Simulation summary

r²SCAN+U predicts that K2CrOF5 [Cmcm] has a vib. free energy (50 K) of 50 meV/atom, a vib. free energy (100 K) of 47 meV/atom, a vib. free energy (200 K) of 30 meV/atom, a vib. free energy (298 K) of 5 meV/atom, a vib. free energy (600 K) of -111 meV/atom and a vib. free energy (1000 K) of -322 meV/atom. r2SCAN predicts that BaVO2(PO4) [P21/c] has a vib. free energy (50 K) of 82 meV/atom, a vib. free energy (100 K) of 80 meV/atom, a vib. free energy (200 K) of 71 meV/atom, a vib. free energy (298 K) of 54 meV/atom, a vib. free energy (600 K) of -28 meV/atom and a vib. free energy (1000 K) of -191 meV/atom. r2SCAN predicts that BaRhF5 [P212121] has a vib. free energy (50 K) of 50 meV/atom, a vib. free energy (100 K) of 47 meV/atom, a vib. free energy (200 K) of 33 meV/atom, a vib. free energy (298 K) of 10 meV/atom, a vib. free energy (600 K) of -99 meV/atom and a vib. free energy (1000 K) of -302 meV/atom. r²SCAN+U predicts that CaMgCoF6 [P-31c] has a vib. free energy (50 K) of 52 meV/atom, a vib. free energy (100 K) of 50 meV/atom, a vib. free energy (200 K) of 40 meV/atom, a vib. free energy (298 K) of 21 meV/atom, a vib. free energy (600 K) of -77 meV/atom and a vib. free energy (1000 K) of -264 meV/atom. r2SCAN gives CaRhF6 [P312] a vib. free energy (50 K) of 51 meV/atom, a vib. free energy (100 K) of 48 meV/atom, a vib. free energy (200 K) of 34 meV/atom, a vib. free energy (298 K) of 11 meV/atom, a vib. free energy (600 K) of -98 meV/atom and a vib. free energy (1000 K) of -299 meV/atom. r²SCAN+rVV10 gives Cu2WS4 [P-42m] a vib. free energy (50 K) of 41 meV/atom, a vib. free energy (100 K) of 38 meV/atom, a vib. free energy (200 K) of 21 meV/atom, a vib. free energy (298 K) of -6 meV/atom, a vib. free energy (600 K) of -127 meV/atom and a vib. free energy (1000 K) of -346 meV/atom. r2SCAN gives KPr(SO4)2 [P-1] a vib. free energy (50 K) of 88 meV/atom, a vib. free energy (100 K) of 86 meV/atom, a vib. free energy (200 K) of 76 meV/atom, a vib. free energy (298 K) of 59 meV/atom, a vib. free energy (600 K) of -24 meV/atom and a vib. free energy (1000 K) of -186 meV/atom. r2SCAN predicts that Ca2MgMoO6 [P21/c] has a vib. free energy (50 K) of 67 meV/atom, a vib. free energy (100 K) of 65 meV/atom, a vib. free energy (200 K) of 58 meV/atom, a vib. free energy (298 K) of 42 meV/atom, a vib. free energy (600 K) of -40 meV/atom and a vib. free energy (1000 K) of -206 meV/atom. r2SCAN gives alpha-LiAlH4 [P21/c] a vib. free energy (50 K) of 144 meV/atom, a vib. free energy (100 K) of 143 meV/atom, a vib. free energy (200 K) of 137 meV/atom, a vib. free energy (298 K) of 127 meV/atom, a vib. free energy (600 K) of 69 meV/atom and a vib. free energy (1000 K) of -50 meV/atom. r2SCAN gives X2-Lu2SiO5 [C2/c] a vib. free energy (50 K) of 75 meV/atom, a vib. free energy (100 K) of 73 meV/atom, a vib. free energy (200 K) of 64 meV/atom, a vib. free energy (298 K) of 47 meV/atom, a vib. free energy (600 K) of -38 meV/atom and a vib. free energy (1000 K) of -205 meV/atom. r²SCAN+rVV10 predicts that BaAg2SiTe2Se2 [C2] has a vib. free energy (50 K) of 22 meV/atom, a vib. free energy (100 K) of 13 meV/atom, a vib. free energy (200 K) of -18 meV/atom, a vib. free energy (298 K) of -59 meV/atom, a vib. free energy (600 K) of -231 meV/atom and a vib. free energy (1000 K) of -519 meV/atom. r2SCAN gives V3Fe [Pm-3n] a vib. free energy (50 K) of 42 meV/atom, a vib. free energy (100 K) of 41 meV/atom, a vib. free energy (200 K) of 29 meV/atom, a vib. free energy (298 K) of 8 meV/atom, a vib. free energy (600 K) of -99 meV/atom and a vib. free energy (1000 K) of -298 meV/atom. r²SCAN+U gives Co2(OH)3Br [C2/m] a vib. free energy (50 K) of 139 meV/atom, a vib. free energy (100 K) of 138 meV/atom, a vib. free energy (200 K) of 128 meV/atom, a vib. free energy (298 K) of 113 meV/atom, a vib. free energy (600 K) of 34 meV/atom and a vib. free energy (1000 K) of -120 meV/atom. r2SCAN predicts that Bi6RuO12 [P-1] has a vib. free energy (50 K) of 48 meV/atom, a vib. free energy (100 K) of 44 meV/atom, a vib. free energy (200 K) of 29 meV/atom, a vib. free energy (298 K) of 5 meV/atom, a vib. free energy (600 K) of -110 meV/atom and a vib. free energy (1000 K) of -318 meV/atom. r2SCAN predicts that Mg2RhIrO8 [Cmmm] has a vib. free energy (50 K) of 75 meV/atom, a vib. free energy (100 K) of 74 meV/atom, a vib. free energy (200 K) of 67 meV/atom, a vib. free energy (298 K) of 54 meV/atom, a vib. free energy (600 K) of -21 meV/atom and a vib. free energy (1000 K) of -174 meV/atom. r2SCAN gives LuAgSe2 [P212121] a vib. free energy (50 K) of 19 meV/atom, a vib. free energy (100 K) of 12 meV/atom, a vib. free energy (200 K) of -17 meV/atom, a vib. free energy (298 K) of -58 meV/atom, a vib. free energy (600 K) of -227 meV/atom and a vib. free energy (1000 K) of -511 meV/atom. r2SCAN gives La2MgPdO6 [P21/c] a vib. free energy (50 K) of 61 meV/atom, a vib. free energy (100 K) of 59 meV/atom, a vib. free energy (200 K) of 50 meV/atom, a vib. free energy (298 K) of 32 meV/atom, a vib. free energy (600 K) of -59 meV/atom and a vib. free energy (1000 K) of -236 meV/atom. r2SCAN gives CuPtO2 [Pmna] a vib. free energy (50 K) of 65 meV/atom, a vib. free energy (100 K) of 63 meV/atom, a vib. free energy (200 K) of 52 meV/atom, a vib. free energy (298 K) of 34 meV/atom, a vib. free energy (600 K) of -57 meV/atom and a vib. free energy (1000 K) of -234 meV/atom. r2SCAN gives BaNb7O9 [P4/mmm] a vib. free energy (50 K) of 60 meV/atom, a vib. free energy (100 K) of 58 meV/atom, a vib. free energy (200 K) of 49 meV/atom, a vib. free energy (298 K) of 32 meV/atom, a vib. free energy (600 K) of -58 meV/atom and a vib. free energy (1000 K) of -234 meV/atom. r2SCAN predicts that Gd5Ru2O12 [C2/m] has a vib. free energy (50 K) of 61 meV/atom, a vib. free energy (100 K) of 59 meV/atom, a vib. free energy (200 K) of 49 meV/atom, a vib. free energy (298 K) of 32 meV/atom, a vib. free energy (600 K) of -59 meV/atom and a vib. free energy (1000 K) of -237 meV/atom. r2SCAN gives AuGeS [Pmn21] a vib. free energy (50 K) of 28 meV/atom, a vib. free energy (100 K) of 23 meV/atom, a vib. free energy (200 K) of 2 meV/atom, a vib. free energy (298 K) of -31 meV/atom, a vib. free energy (600 K) of -175 meV/atom and a vib. free energy (1000 K) of -424 meV/atom. r2SCAN predicts that BaAgB9O15 [R3c] has a vib. free energy (50 K) of 121 meV/atom, a vib. free energy (100 K) of 120 meV/atom, a vib. free energy (200 K) of 112 meV/atom, a vib. free energy (298 K) of 100 meV/atom, a vib. free energy (600 K) of 36 meV/atom and a vib. free energy (1000 K) of -94 meV/atom. r2SCAN gives AgGeTeO6 [C2/c] a vib. free energy (50 K) of 73 meV/atom, a vib. free energy (100 K) of 71 meV/atom, a vib. free energy (200 K) of 63 meV/atom, a vib. free energy (298 K) of 48 meV/atom, a vib. free energy (600 K) of -33 meV/atom and a vib. free energy (1000 K) of -195 meV/atom. r2SCAN predicts that BaCu2Ga [R-3m] has a vib. free energy (50 K) of 21 meV/atom, a vib. free energy (100 K) of 15 meV/atom, a vib. free energy (200 K) of -12 meV/atom, a vib. free energy (298 K) of -50 meV/atom, a vib. free energy (600 K) of -212 meV/atom and a vib. free energy (1000 K) of -486 meV/atom. r2SCAN gives β-MoB2 [R-3m] a vib. free energy (50 K) of 92 meV/atom, a vib. free energy (100 K) of 91 meV/atom, a vib. free energy (200 K) of 87 meV/atom, a vib. free energy (298 K) of 77 meV/atom, a vib. free energy (600 K) of 17 meV/atom and a vib. free energy (1000 K) of -115 meV/atom. r²SCAN+U predicts that Y2CrSbO7 [Imma] has a vib. free energy (50 K) of 69 meV/atom, a vib. free energy (100 K) of 68 meV/atom, a vib. free energy (200 K) of 60 meV/atom, a vib. free energy (298 K) of 45 meV/atom, a vib. free energy (600 K) of -37 meV/atom and a vib. free energy (1000 K) of -200 meV/atom. r2SCAN gives AuScO2 [R-3m] a vib. free energy (50 K) of 57 meV/atom, a vib. free energy (100 K) of 54 meV/atom, a vib. free energy (200 K) of 41 meV/atom, a vib. free energy (298 K) of 20 meV/atom, a vib. free energy (600 K) of -83 meV/atom and a vib. free energy (1000 K) of -275 meV/atom. r2SCAN gives Ag3PdF7 [Cm] a vib. free energy (50 K) of 40 meV/atom, a vib. free energy (100 K) of 35 meV/atom, a vib. free energy (200 K) of 16 meV/atom, a vib. free energy (298 K) of -14 meV/atom, a vib. free energy (600 K) of -144 meV/atom and a vib. free energy (1000 K) of -375 meV/atom. r2SCAN predicts that LaAu2(SO4)4 [C2/m] has a vib. free energy (50 K) of 91 meV/atom, a vib. free energy (100 K) of 89 meV/atom, a vib. free energy (200 K) of 78 meV/atom, a vib. free energy (298 K) of 62 meV/atom, a vib. free energy (600 K) of -20 meV/atom and a vib. free energy (1000 K) of -180 meV/atom. r²SCAN+rVV10 gives Mg(H2SO4)2(HSO4)2 [P21/c] a vib. free energy (50 K) of 143 meV/atom, a vib. free energy (100 K) of 142 meV/atom, a vib. free energy (200 K) of 134 meV/atom, a vib. free energy (298 K) of 122 meV/atom, a vib. free energy (600 K) of 58 meV/atom and a vib. free energy (1000 K) of -71 meV/atom. r2SCAN gives Rb2WO4 [C2/m] a vib. free energy (50 K) of 53 meV/atom, a vib. free energy (100 K) of 48 meV/atom, a vib. free energy (200 K) of 28 meV/atom, a vib. free energy (298 K) of -2 meV/atom, a vib. free energy (600 K) of -129 meV/atom and a vib. free energy (1000 K) of -354 meV/atom. r2SCAN predicts that NaVO2F2 [P21] has a vib. free energy (50 K) of 63 meV/atom, a vib. free energy (100 K) of 61 meV/atom, a vib. free energy (200 K) of 50 meV/atom, a vib. free energy (298 K) of 31 meV/atom, a vib. free energy (600 K) of -64 meV/atom and a vib. free energy (1000 K) of -246 meV/atom.